First-principles data

Within B3LYP-D4/C-PCM, transition state no. 3 for the aqueous hydrolysis of the Ge-O bond in the GeO2 cluster model Ge(OH)3-OGe(OH)3 by H2O (4 further explicit waters, in pure water, associative path; at this point: H transfer) is found to have a Ge-O bond distance (bond to the leaving group) of 1.992 Å and an abs(ν_imag) of 614 cm^-1.

Within r²SCAN, a Bi substitutional on C (Bi(C)) in AlCV2 (P63/mmc) is found to have an atomic magnetic moment of bismuth of 0 μB, a relaxation volume ΔV_rel of 31.2 Å^3, a minimum Bi-V distance of 2.40 Å, a minimum Bi-C distance of 3.03 Å and a minimum Bi-Al distance of 3.11 Å.

Within rev-vdW-DF2, a bilayer of WSiGeN4 (N-Ge-N-W-N-Si-N from the bottom) on WSi2N4 in AbBcBbA CaAbAaC stacking (stacking notation starts at the bottom, capitals mark anions, common in-plane lattice imposed on the layers) (remark: not checked against measurements) is found to have a valence-band maximum (VBM) vs. vacuum above the slab of -4.806 eV and a conduction band minimum relative to the top vacuum level of -3.409 eV.

Within HSE, an added C atom (bonded to 1 O at 1.21 Å and 2 Si at 1.87 to 1.97 Å; 5.7 Å into the amorphous SiO2 from the interface) at interstitial C (charge 0; 5.7 Å into the amorphous SiO2 from the interface) in a stack of SiO2 on 4H-SiC(1-100) (remark: one small model of the interface) is found to have a ground-state intrinsic atomic orbital charge q_IAO of C of -0.19 e.

solid C12H28GeN2S2Se (SMILES CN(C)CC(C)(C)[S][Ge]1([Se-])[S]C(C)(C)C[N+]1(C)C) (molecular solid, P21/c, 4 f.u. per primitive cell) was studied in rev-vdW-DF2 (remark: this method missed its lab check on differences between like compounds; this functional's sublimation energies depend on the pseudopotentials), where its energy of sublimation in the static-lattice approximation equals 141.9 kJ/mol, its latent heat of sublimation at 298 K, estimated by subtracting 2RT from the static energy equals 137.0 kJ/mol, its static sublimation energy without molecular relaxation equals 148.3 kJ/mol and its conformational energy change from the in-crystal to the relaxed gas-phase geometry equals -6.3 kJ/mol.

MoS2 (P63/mmc) (2H polytype, in tension along [10-10], other stresses relaxed) was studied in r2SCAN+rVV10, where its gap between the layers (at 0% tensile strain) equals 3.103 Å, its gap between the layers (at 1% tensile strain) equals 3.102 Å, its gap between the layers (at 2.5% tensile strain) equals 3.098 Å, its gap between the layers (at 5% tensile strain) equals 3.089 Å, its gap between the layers (at 7.5% tensile strain) equals 3.077 Å and its gap between the layers (at 10% tensile strain) equals 3.071 Å.

The band of the Hf-O stretch of OH bonded to two Hf (one mode per cell) at the reacting site before the step O-H* + O-HfCl3* → (O)2HfCl2* + HCl (earlier: HfCl4 binds at O-H and loses Cl as HCl) on amorphous HfO2 with 6.7 OH per nm² (1.2 nm² cell) was studied in GGA-PBEsol (remark: not checked against measurements; one small patch, and a learned potential made the glass; less sure, as it couples to atoms that were held), where its absolute IR intensity A per cell (E-field perpendicular to the surface) equals 3.8 km/mol.

CH2C(C)CH* → CH2CC* + CH* on Al/Ru-terminated RuAl(110) was studied in optB88-vdW//rev-vdW-DF2 (remark: the same calculation in rev-vdW-DF2 missed its lab check), where its forward activation barrier from the adsorbed reactant equals 0.44 eV.

Within RPBE//r2SCAN+rVV10, the etch step (*Ge)3GeBr + HF(g) → (*Ge)3GeF + HBr(g) (HF replacing Br) on Ge(111):Br with one Br per top Ge (periodic surface cell, 1.25 nm² in area) (remark: r2SCAN+rVV10 missed its lab check on barriers; a higher saddle may lie on the way) is found to have a ΔE‡ relative to the adsorbed state of 1.69 eV, a TS energy relative to separated reactants of 1.68 eV and a reverse activation barrier relative to the adsorbed products of 1.52 eV.

Within rev-vdW-DF2 with spin-orbit coupling, an AP-stacked bilayer of GaSe-structured GaTe with the AbbA CbbC stacking sequence (anion positions in capital letters, lowest atomic plane first) (remark: not checked against measurements) is found to have an E_VBM − E_vac (top-side vacuum, k at 0.12 of Γ→K) of -4.974 eV, a proportion of the valence-band-edge state localised in layer 1 from the bottom of 50 %, a proportion of the valence-band-edge state localised in layer 2 from the bottom of 50 %, a conduction band edge at M with respect to the vacuum level above the slab of -4.181 eV, a layer 1 character of the conduction-band minimum (bottom layer = 1) of 50 % and a layer 2 character of the conduction-band minimum (bottom layer = 1) of 50 %.

the Si-O bond hydrolysis of Si(OH)3-OH with H2SO4 assistance in aqueous medium (3 extra explicit H2O, [preassociated etchant] = 1 M, associative mechanism) was studied in ωB97M-V/SMD//B3LYP-D4 (remark: this method missed its lab check), where its Gibbs free energy of the reactant complex relative to the separated reactants at 25 °C equals 16.5 kJ/mol, its Gibbs free energy of the first intermediate (adduct) relative to the separated reactants at 25 °C equals 51.2 kJ/mol, its ΔG(separated reactants → adduct Int2) at 25 °C equals 56.5 kJ/mol, its Gibbs energy ΔG of the Si–O bond-breaking transition state TS3 at 25 °C referenced to infinitely separated reactants equals 60.5 kJ/mol and its Gibbs free energy of the product complex relative to the separated reactants at 25 °C equals 16.5 kJ/mol.

the gas-phase dissociation Si(OMe)3(acac)⁻ → Si(OMe)3⁻ + acac (acac: acetylacetonato) was studied in ωB97M-V//ωB97X-D3(BJ) (remark: not checked against measurements), where its energy of dissociation at 0 K equals 3.74 eV.